At the optB88-vdW level, vanadium incorporated on the W sublattice (next to 2 Ge and 8 Si) in W2MoGe2Si4 (space group Fmm2, orthorhombic) (1 in every 6 substituted) (remark: doubtful: it includes the strain energy of another functional's geometry) shows a substitutional energy of -0.44 eV.